Within HSE06, complex of Nb_Mo and a nearby H adatom in unsupported monolayer 2H-MoTe2 (remark: the same atoms are lower as another defect; such sites, shapes and spins missed their lab check) is found to have a distance from the H atom to its nearest neighbour, Mo (charge -1) of 1.72 Å, a height of the H atom above the sheet's outer atomic plane (charge -1) of 0.02 Å and a Bader charge of the H atom (charge -1) of -0.22 e.